Calculated properties

Q: What does TASK give for the H interstitial at SiO₂/4H-SiC interfaces on the two polar faces (1.5 Å into the amorphous SiO2 from interface 2, the C face, (000-1), of 4H-SiC against SiO2, bonded to 2 O at charge +1, bonded to 1 O at charge -1) (remark: one site in one model; a metastable level in HSE06; includes a wider rearrangement of the stack; the H stays a proton, with its electrons on the stack's own atoms; not converged with the cell's size; its depth differs with its charge; the same calculation in HSE06 missed its lab check)?
A: The transition level above valence band of 4H-SiC (0/-1) is 0.84 eV.